Calculated properties

According to PBE, a neutral vacant Hf site (site 1 of 2) in ordered Hf0.6Ti0.4N in R-3m (periodic cell with 40 atoms) has a mean outward relaxation of the nearest neighbours around the defect of 0.072 Å and a maximum atomic displacement in the host lattice of 0.109 Å. At the PBEsol level, ordered TlAl0.5In0.5Se2 in I-42m shows a bulk modulus K of 32 GPa. At the PBE level, C49 titanium disilicide (001) (7.1 Å thin film) shows a work function φ of 4.3 eV. In experiments on TiSi2 (Fddd), the work function is 3.95 eV. At the r2SCAN level, the (100) surface of CoNiSi4 in C2/m (12.3 Å film) shows a density of states within about 0.2 eV of the Fermi energy of 0.237 states/eV per atom. At the LDA level, alpha-quartz silicon(IV) oxide (0001) in P3221 (7.3 Å thin film) shows an ionization potential of 8.5 eV. In experiments on SiO2 (amorphous), the ionisation energy is 9.4 eV. According to PBEsol, ordered Ta0.25Nb0.75NO in Cm has a volume per atom of 13 A^3/atom. According to r2SCAN, HfMo2Si6 (001) in C222 (6.5 Å thin film) has a density of states within about 0.2 eV of the Fermi energy of 0.489 states/eV per atom. According to WC, cesium aluminum bromide (001) in Pnma (5.1 Å thin film) has an ionization potential of 6.4 eV. According to HSE06@PBE, a nanosheet of HfSnMoS6 has a calculated band-gap energy of 0.5 eV. According to r2SCAN+SOC, ThRh2Si2 (100) in I4/mmm (4.1 Å thin film) has a density of states within about 0.2 eV of the Fermi energy of 0.854 states/eV per atom. At the PBE level, the (110) face of beta-brass (CuZn) (18.8 Å thin film) shows a work function φ of 4.6 eV. According to LDA, a nanosheet of ordered Hf0.5Zr0.5VS1.5Se2.5 (remark: doubtful: it includes the strain energy of another functional's geometry) has an E_mix (reference: Hf2V2S3Se5 and Zr2V2S3Se5 sheets of the same type) of 0.092 meV per atom.